Calculated properties

S4 Sn1 Zn2 (space group #82); r²SCAN; volume: 22.4 Å³ per atom
Ge1 Ni4 O8 Ti1 (space group #216); r2SCAN+U; volume: 10.2 Å³ per atom